First-principles data

tetragonal CsZn4BiAs2 (P4/mmm, tetragonal), at 0.5 GPa by DFT (PBEsol) -> density of states within about 0.2 eV of the Fermi energy 0.161 states/eV per atom
orthorhombic VWMoSi6 (Fmm2, orthorhombic) by DFT (r2SCAN) -> density of states within about 0.2 eV of the Fermi energy 0.313 states/eV per atom
orthorhombic ordered Sn0.5Ge0.5 (Pmma, orthorhombic), at 6 GPa by DFT (r2SCAN) -> density of states within about 0.2 eV of the Fermi energy 0.041 states/eV per atom
trigonal Fe2CoIr6 (P-31m, trigonal), +4.5% biaxial strain in the (0001) plane, other dimensions held by WC -> density of states within about 0.2 eV of the Fermi energy 1.075 states/eV per atom, DOS spin polarization near EF -10.44 %, maximum local spin moment 2.742 μ_B